Computed values

When gaseous Si(nPr) (name: propylsilicon) is calculated with CCSD(T)//ωB97X-D3(BJ) (remark: not checked against measurements), the vertical ionisation energy (VIE) is 6.96 eV, the adiabatic ionisation energy is 6.71 eV, the electron affinity (vertical) is 0.79 eV and the negative-ion vertical detachment energy is 0.94 eV.
When gaseous SiH2(NCO) (name: dihydrido(isocyanato)silicon) is calculated with PBE0-D3(BJ)//ωB97X-D3(BJ) (remark: not checked against measurements), the vertical ionisation energy (VIE) is 8.65 eV, the adiabatic ionisation energy is 7.68 eV, the electron affinity (vertical) is 1.15 eV, the adiabatic electron affinity is 1.78 eV and the negative-ion vertical detachment energy is 2.41 eV.